Calculated properties

* Sc6Ag5Cu in Immm: HSE12s N(E) within ~0.4 eV of EF 0.584 states/eV per atom